Simulation summary

| compound | symmetry | system | functional | result | lab value |
|---|---|---|---|---|---|
| face-centered cubic Pd | - | - | revPBE+SOC | calculated band gap 0.0 eV | band gap = 0 eV (a metal, no gap) |
| Ga2HgS4 | Ama2, orthorhombic | (001)-plane biaxial strain: -1.2% | r²SCAN | E(ε) − E(0) 1.127 meV/atom; ⟨σ_∥⟩ (tension positive) -0.589 GPa | - |
| Zn2SnGeN4 | Pc | - | HSE03 | calculated band gap 1.7 eV | - |
| MoHfTi2C4 | P2/m, monoclinic | +3.6% [001] uniaxial strain, lateral dimensions fixed | PBE | near-Fermi-level density of states (DOS, window half-width ≈ 0.2 eV) 0.407 states/eV per atom; uniaxial stress (tension positive) 16.94 GPa | - |
| Ni2CoMn | Pmmm, orthorhombic | uniaxially strained by -4.5% along [001] | PBE | near-Fermi-level density of states (DOS, window half-width ≈ 0.4 eV) 1.274 states/eV per atom; maximum local spin moment 2.981 Bohr magnetons; E(ε) − E(0) 21.05 meV/atom; uniaxial stress (tension positive) -14.06 GPa | - |
| NbHfN2 | P-6m2, hexagonal | - | PBE | near-Fermi-level density of states (DOS, window half-width ≈ 0.2 eV) 0.349 states/eV per atom; mean magnitude of the group velocity on the Fermi surface 4.528 10⁵ m/s | - |
| rutile (TiO2) | - | (001)-plane biaxial strain: -1.5% | PBEsol | hole effective mass (harmonic mean over directions) 2.297 mₑ | unstrained TiO2 (anatase, I41/amd): hole mass = 0.8 m_e |
| AlGaSb2 | R3m, rhombohedral | - | PBE | a 4.399 Å; lattice parameter c 21.54 Å; theoretical density 4.696 g/cm³; average nearest-neighbor distance 2.692 Å | - |